1. tetragonal BaPd$_{2}$Sb$_{2}$ (P4/mmm): PBEsol lowest optical phonon at the zone centre (negative if imaginary) 50.07 cm⁻¹